With r2SCAN, we obtain for Si at the Σ7 (0001) twist grain boundary in hcp Ru (solute coverage of one atom per 1.33 nm²) (remark: not checked against measurements) a surface binding energy of the solute relative to a substitutional site in bulk Ru, negative for binding, at the most stable site on either fracture surface of -1.18 eV.